{"compound": "zinc oxide", "system": "H–vacancy defect pair (H_{i}–V_{O}), charge +1, C3v symmetry, local vibrational mode: the highest of 2, 2-fold degenerate", "method": "PBEsol at r2SCAN's lattice", "remark": "the H fills the vacancy", "harmonic wavenumber for a supercell of 72 lattice sites with single-k-point sampling [cm-1]": 864}